First-principles data

- AgSnZnMnSe$_{4}$ (space group C2): HSE06 total magnetic moment per atom 0.50 μB per atom